DFT results

| compound | case | method | remark | result |
|---|---|---|---|---|
| pristine (001) facet of m-HfO2 | surface Hf atom (bonded to 5 O, and to O of the adsorbate; 0.8 Å below the adsorbate-free surface's top heavy atom) beside intact adsorbed H2O, areal coverage of 0.95 per square nanometer | HSE06 ΔSCF on r²SCAN+rVV10 geometries | its lab check passed, but had no case like this; the surface is metastable, as it has a lower form; its calibration, in a metal, may not carry over; at best metastable, as a reacted form is lower; less sure for a transition metal in a compound | Hf 4f7/2 core-level binding energy (CLBE, from the surface's pre-adsorption vacuum level, aligned to one measured peak) 22.26 eV |
| bare InAs(001)-β2(2×4) | reaction Si2H6(g) → SiH3* + SiH3* (dissociative adsorption; SiH3 goes to the In atom and SiH3 to the As atom) at a threefold atom at the trench's edge and the dimer atom that it bears (bare In and bare As), periodic surface cell, 2.96 nm² | rev-vdW-DF2//r²SCAN+rVV10 | not checked against measurements | adsorption energy before reaction (negative if bound) -0.46 eV; reaction energy for the lowest-energy site found, from separated reactants to product -0.77 eV |
| Si–P bond cleavage of the Si(OH)3–PH2 cluster (P-doped Si model) by OH⁻ in water | plus 3 explicit H2O, etchant conc. 1 M, proceeding associatively | ωB97M-V/C-PCM//B3LYP-D4 | this method missed its lab check | maximum Gibbs energy rise from the reactants or any minimum to a later transition state at 25 °C 53.2 kJ/mol; per-bond log10 TST rate (rate in s⁻¹) for 1 M etchant at T = 25 °C 3.5 |
| CH3 adsorbed on Mo(110) already carrying 6.2 I adatoms per square nanometre | cell cross-section 1.12 nm^2 | r²SCAN+rVV10//rev-vdW-DF2 | the same calculation in rev-vdW-DF2 missed its lab check on clean surfaces | adsorption energy E_ads (negative = bound) -1.88 eV; adsorption energy relative to that on the clean surface (positive = destabilized) 0.77 eV |